DFT results

Formula & Symmetry & System & Functional & Result & experiment \\
\hline
rocksalt holmium nitride & - & - & r2SCAN & density 10.38 g/cm³; energy above competing phases -1429 meV/atom & density = 10.26 g/cm³ (NaCl type) \\
CsKPd & P6_3/mmc & - & HSE06 & calculated least direct gap 0.75 eV & - \\
CsCaSbSe4 & P2_1 & - & r2SCAN & volume 34.6 Å³ per atom & - \\
TcCoB2 & Pnma & - & r2SCAN & net moment 0.00 μB per atom & - \\
FeClF2 & P42_12 & - & r2SCAN+rVV10 & density 3.23 g/cm³; energy above competing phases 55 meV/atom; cohesive energy 4.09 eV/atom & - \\
AlZrF7 & Imma & - & PBE & net moment 0.00 μB per atom & - \\
RbMnCrF6 & F-43m & - & r2SCAN+U & density 3.83 g/cm³; energy above competing phases 8 meV/atom & RbMnCrF6 (cubic, Fd-3m): density = 3.768 g/cm³ (X-ray density) \\
NaAl2F7 & I4/mmm & - & r2SCAN & volume 9.8 Å³ per atom & - \\
Ra7O4I6 & C2/m & - & r2SCAN+rVV10 & share of O p in the valence edge 81 % & - \\
VSiC2 & R-3m & - & r2SCAN & volume 8.7 Å³ per atom & - \\
Cs2Zn3Al3P6 & R32 & no spin & r2SCAN & energy of formation -0.58 eV per atom & - \\
RbCu2VO5 & P4mm & - & r2SCAN & energy of formation -1.63 eV per atom & - \\
MnO(OH) & Fdd2 & - & r2SCAN+U & density 4.29 g/cm³ & MnO(OH) (monoclinic, P21/c): density = 4.3 g/cm³ (298 K) \\
mercurous nitrate (HgNO3) & C2/m & - & r2SCAN+D4 & energy of formation -0.36 eV per atom & - \\
RbRu2O5(OH) & Cm & - & r2SCAN+rVV10 & calculated band gap 0.99 eV & - \\
BaGa2SnTe6 & P1 & - & HSE06 & calculated band gap 1.42 eV & - \\